Simulation summary

Task: estimate the TASK result for a Ge vacancy near the interface of SiO2 on relaxed Si0.75Ge0.25(001) (7.9 Å into the Si0.75Ge0.25 from interface 1, at a site bonded to 1 Ge + 3 Si) (remark: one site in one model; one charge is only metastable; not converged with the cell's size; the same calculation in HSE06 missed its lab check).
Answer: ε(-2/-3) − E_VBM, Si0.75Ge0.25 1.46 eV

Task: estimate the HISS result for a Ge vacancy near the heterointerface of Si0.75Ge0.25 coherently grown on Si(001) (4.9 Å into Si0.75Ge0.25 from interface 1, local environment 1 Ge + 3 Si) (remark: one site in one model; the same calculation in HSE06 missed its lab check).
Answer: ε(+1/0) − E_VBM, Si0.75Ge0.25 0.10 eV, ε(0/-1) − E_VBM, Si0.75Ge0.25 0.67 eV and ε(-1/-2) − E_VBM, Si0.75Ge0.25 1.03 eV

Task: estimate the hybrid DFT (HSE06) result for a Si dangling bond (back-bonded to one Ge, one O and one Si) with added S near the interface between HfO2/SiO2 and Si0.75Ge0.25(001) strained to the Si lattice (Si0.75Ge0.25 side, 0.6 Å from interface 1, i.e. the upper (001) face of Si0.75Ge0.25 meeting SiO2) (remark: one site in one model; a metastable level; a lower structure may be missing; the passivant also bonds to other atoms; the defect moves or rebonds away from this site; this method missed its lab check).
Answer: ε(+1/0) − E_VBM, Si0.75Ge0.25 0.38 eV